Computed values

1. Mg₃Cd₃SeTe₅ in P3m1: r²SCAN m_e* 0.16 m₀
2. ordered SrTe₀.₂₅Se₀.₇₅ in R3̄m: PET-OMat-S+D3(BJ) (machine-learned potential) (remark: without LO-TO splitting) ω_max(Γ) 186 cm⁻¹
3. Al₇P₄Sb₃ in R3m, constrained to the Ga₇P₄Sb₃ lattice: r²SCAN ⟨d_NN⟩ 2.434 Å, average Al-site bond length (4 nearest neighbors) 2.495 Å
4. AuPS₂ in Pm, -1% biaxial strain parallel to (100): r2SCAN+D3(BJ) (remark: without LO-TO splitting) ω_max(Γ) 599 cm⁻¹